Simulation summary

The (100) surface of BaSrHfSnO6 (F-43m) (ending in BaSrO2 over HfSnO4, from the bulk band edges) was studied in HSE06 hybrid DFT, where its ionisation energy equals 5.11 eV.
Within r²SCAN+rVV10 with HSE06 band edges, a hydrogen interstitial defect in tetragonal Ba13Sn8Si6As22 (I-42m, tetragonal) is found to have a transition level (+1/-1) above Ev of 0.72 eV and a transition level (+1/-1) below Ec of 0.45 eV.
Within r2SCAN meta-GGA, Ruddlesden-Popper Ca4Ti3O10 is found to have a cell volume per atom of 11.7 Å3/atom.
A tin-on-zinc antisite in tetragonal Zn2SnSiP4 (I-4, tetragonal) (2a site at x = 0, y = 0, z = 0, growth conditions giving the lowest defect formation energy) was studied in r²SCAN with HSE06 band edges, where its defect formation energy at mid-gap equals 1.05 eV.
Within r2SCAN meta-GGA, L21 Ni2MnGa(100) (terminated by MnGa over 2 Ni and, on the other side, terminated by 2 Ni over MnGa) is found to have a surface energy averaged over both terminations of 2.12 J/m² and a mean direction-averaged surface stress (tensile positive) of 3.1 N/m.
Cd_i migration in cubic ordered Hg0.25Cd0.75Te (P-43m, cubic) (ion charge: 2, path: the easiest) was studied in r²SCAN+rVV10 on a learned potential's paths, where its diffusion energy barrier equals 0.60 eV.
Within r2SCAN meta-GGA, a calcium-on-hafnium substitution adjacent to a barium-on-hafnium substitution in monoclinic HfO2 (remark: the host may rearrange around Ba_Hf–Ca_Hf(-2); the host may rearrange around Ba_Hf(0)) is found to have an E_bind for Ba_Hf[0] + Ca_Hf[-2] -> (Ba_Hf–Ca_Hf)[-2] (energy released on pairing) of 1.01 eV.
Within r2SCAN meta-GGA, monoclinic Ca3LaIr(11-1) (C2/m, monoclinic) (terminated by Ca over Ca and CaLa) is found to have a tensile surface stress τ averaged over in-plane directions of 0.3 N/m.
orthorhombic SrCuSn2(001) (Cmcm, orthorhombic) (terminated by SrCuSn2 over SrCuSn2) was studied in r2SCAN meta-GGA, where its surface energy σ equals 0.72 J/m².
Within HSE06 hybrid DFT, half-Heusler DyPtSb(100) (terminated by Pt over DySb, from the bulk band edges) (remark: 4f levels left out) is found to have an ionisation energy of 4.26 eV.
Within r²SCAN with HSE06 band edges, Mn on Ta's site in KNaNdTaO5 (P4/nmm) (remark: further charges may be stable) is found to have a 300 K emission peak width (FWHM) for capture of a CBM electron by the 0 charge state of 0.73 eV.
defect chalcopyrite ZnGa2Te4(001) (terminated by a half-occupied layer of Ga over 2 Te, from the bulk band edges) was studied in HSE06 hybrid DFT, where its electron affinity χ equals 3.47 eV.